[PBE+D3(BJ)] SbPO₄ [No. 11], Si_P defect, site fraction 1/4: substitution energy = 0.70 eV
[PBE] HfZrSi₂O₈ [No. 119], Ge_Si defect (site 1 of 2), site fraction 1/6: substitution energy = 3.75 eV
[PBE] MgSiN₂ [No. 166], In_Mg defect, site fraction 1/7: substitution energy = 6.07 eV
[SevenNet-l3i5 (machine-learned potential)] Cd6SSe3Te2 [P3m1], Br substituting for Te (site 2 of 2), 1 in 6: substitution energy = -0.62 eV
[SevenNet-l3i5 (machine-learned potential)] bcc Fe, Ni_Fe defect, site fraction 1/32: substitution energy = -0.19 eV
[r²SCAN+rVV10] β-HfNI, Zr_Hf defect, site fraction 1/8 (remark: doubtful: it includes the strain energy of another functional's geometry): substitution energy = 0.03 eV
[PBE+D4] quartz (SiO₂) [No. 152], Al_Si defect, site fraction 1/9 (remark: doubtful: it includes the strain energy of another functional's geometry): substitution energy = 2.27 eV
[PBEsol] NiCo2S4 [I41/amd], Cr substituting for Ni, 1 in 4: substitution energy = 0.59 eV
[PBE+D3(BJ)] TaMoS₂Te₂ [No. 187], Sb_Mo defect, site fraction 1/4: substitution energy = 3.40 eV
[PBEsol] B1 SiC, B_C defect, site fraction 1/27: substitution energy = 1.11 eV
[PBEsol] MgZn₄Te₅ [No. 8], Sb_Te defect (site 5 of 5), site fraction 1/15 (remark: doubtful): substitution energy = 1.46 eV
[MS2] Ga₃P₂As [No. 156], Al_Ga defect (next to 4 P), site fraction 1/12 (remark: doubtful: it includes the strain energy of another functional's geometry): substitution energy = -0.73 eV
[r²SCAN] ZrTiPd2Si4 [Pm], As substituting for Si (site 1 of 4), 1 in 16: substitution energy = -0.21 eV
[MACE-MPA-0+D3(BJ) (machine-learned potential)] MgAl₂SiO₆ [No. 164], In_Mg defect, site fraction 1/4: substitution energy = 2.88 eV
[optB88-vdW] Mg₂MoN₂Cl [No. 187], Bi_Mo defect, site fraction 1/4: substitution energy = 2.68 eV
[PBE+D3] Ga₁₀AlInP₁₀As₂ [No. 1], Si_P defect (site 9 of 10), site fraction 1/10 (remark: doubtful: it includes the strain energy of another functional's geometry): substitution energy = 1.28 eV
[PBE] SrCaO2 [R-3m], P substituting for O, 1 in 14 (remark: doubtful: it includes the strain energy of another functional's geometry): substitution energy = 6.28 eV
[LDA] tetragonal WSi₂ [No. 139], Mo_W defect, -3.6% biaxial strain in the (001) plane, 1/9 doping (remark: doubtful: it includes the strain energy of another functional's geometry): substitution energy = -0.50 eV
[rev-vdW-DF2] SnZnS₂ [No. 166], N_S defect (next to 3 Zn), site fraction 1/16: substitution energy = 1.47 eV
[r²SCAN] wurtzite InP, Cd_In defect, site fraction 1/18 (remark: doubtful): substitution energy = 1.12 eV
[PET-MAD-S 1.6 (machine-learned potential)] Cd3Hg3SSe5 [P3m1], Te substituting for Se (site 3 of 5), 1 in 15: substitution energy = 0.48 eV
[SevenNet-0 (machine-learned potential)] In₅GaN₆ [No. 25], S_N defect (site 2 of 4), site fraction 1/12: substitution energy = -0.42 eV
[r²SCAN] Mg2CdZnO4 [P4/mmm], Cl substituting for O (next to 2 Cd and 4 Mg), 1 in 16: substitution energy = 4.51 eV
[PBE] In₂BPAs₂ [No. 119], Fe_B defect, site fraction 1/5: substitution energy = -1.28 eV